Crystal & Space group & System & Theory & Remark & Result \\
\hline
Ag & Fm-3m & (001) surface, 18.2 Å film & DFT-PBEsol & - & average nearest-neighbor distance ⟨d_NN⟩ 2.851 Å; slab thickness between the outermost nuclei 16.16 Å; shortest nearest-neighbor distance 2.835 Å \\
Ruddlesden–Popper KLaO4Ti & - & (100) slab, 5.7-Å-thick slab & DFT (LDA) & doubtful: it includes the strain energy of another functional's geometry & surface energy 1.18 J m⁻² \\
TiGa3 & Pm-3m & (111) surface, 9.1 Å film & r2SCAN+SOC & doubtful: it includes the strain energy of another functional's geometry & surface energy 0.49 J m⁻² \\
MgYAg & P31m & neutral Mg vacancy, 27-atom cell & DFT-r2SCAN & - & average outward movement of the atoms coordinating the defect site -0.015 Å; largest atomic shift in the host crystal 0.156 Å \\
chalcopyrite CdGeP2 & I-42d & (110) slab, 4.0-Å-thick slab & DFT-PBEsol & - & IP 5.66 eV \\
HgZnTe2 & R3m & neutral Te vacancy (next to 3 Hg and 1 Zn), under +2.4% of biaxial strain in the (0001) plane ({111} on the underlying cubic axes), 28-atom cell, from the pure elements & DFT-PBEsol & doubtful & E_form 1.92 eV \\
CuPt-ordered GaP0.5As0.5 & - & (11-20) slab, 7.8-Å-thick slab & HSE06@PBE & - & electron affinity (EA) 3.79 eV \\
Bi2O2Se & I4/mmm & neutral interstitial Se (Se_i), 25-atom supercell, referenced to the pure elements & DFT-PBEsol & - & E_form 2.31 eV \\
ordered Bi2Se1.5Te1.5 & Pm & neutral Se monovacancy (V_Se) (site 6 of 6), 40-atom supercell, referenced to the pure elements & PBE+D3 & doubtful: it includes the strain energy of another functional's geometry & E_form 1.61 eV \\
SeTeW & P-3m1 & free-standing 2D crystal, N = 3 layers & HSE06@PBE & doubtful & electron affinity (EA) 3.44 eV \\
MgO12Si4Zn3 & C2 & - & DFT-PBEsol & - & E_form -2.47 eV per atom \\
Al8P7As & Cm & Sn substituting for Al (site 5 of 8), 12.5% Sn & DFT-PBEsol & - & unit-cell parameter a 13.52 Å; cell length b 3.883 Å; length of lattice vector c 13.42 Å; mean dopant-site bond length (CN = 4) 2.583 Å; ΔV/V (per-atom volumes) 1.776 % \\